Hf on Zn's site with added H near the interface of amorphous HfO2 on amorphous InGaZn4O7, 2.1 Å into the amorphous InGaZn4O7 from interface 1 | r2SCAN meta-GGA (remark: one site in one model; not checked against measurements) | H dissociation energy to interstitial H 5.8 Å into a-InGaZn4O7, E_F at the VBM of a-InGaZn4O7 0.57 eV | energy to release H to an interstitial site 5.8 Å into amorphous InGaZn4O7, Fermi level at the CBM of amorphous InGaZn4O7 0.57 eV